Calculated properties

GAM predicts that tetragonal SbY2 (100) (space group #129) (11.0 Å film) has a density of electronic states g(E) within roughly 0.2 eV on either side of the Fermi level of 1.137 states/eV per atom.

DFT-HSE06 gives a (100)-oriented slab of Au2BaMgZn (about 9 Å thick, with Cd for the outermost Au) a density of electronic states g(E) within roughly 0.2 eV on either side of the Fermi level of 0.553 states/eV per atom.

DFT-r2SCAN predicts that tetragonal Cu2NiTi (101) (space group #129) (8.8 Å film) has a density of electronic states g(E) within roughly 0.2 eV on either side of the Fermi level of 0.633 states/eV per atom.

DFT-r2SCAN gives tetragonal MnSb2Sr (100) (space group #129) (6.5 Å film) (remark: not the ground state) a density of electronic states g(E) within roughly 0.2 eV on either side of the Fermi level of 0.522 states/eV per atom, a degree of spin polarisation around E_F of 41.85 % and a largest single-site spin moment (m_max) of 3.138 μB.

DFT-PBEsol predicts that a (10-10) film of Y3RhGa3Sn2 (about 12 Å thick (on the ordered crystal's own axes), with Ge for the outermost Sn) has a density of electronic states g(E) within roughly 0.2 eV on either side of the Fermi level of 0.370 states/eV per atom.

DFT-HSE06 predicts that tetragonal B2CoCr2 (101) (space group #127) (9.1 Å film) has a density of electronic states g(E) within roughly 0.2 eV on either side of the Fermi level of 0.179 states/eV per atom, a degree of spin polarisation around E_F of 13.59 % and a largest single-site spin moment (m_max) of 3.363 μB.

DFT (LDA) predicts that Cu7Al3 (space group C2/m) has a density of electronic states g(E) within roughly 0.2 eV on either side of the Fermi level of 0.255 states/eV per atom.

DFT-HSE06 gives rhombohedral BaCuSr2 (11-20) (space group #166) (4.3 Å film) a density of electronic states g(E) within roughly 0.2 eV on either side of the Fermi level of 1.252 states/eV per atom.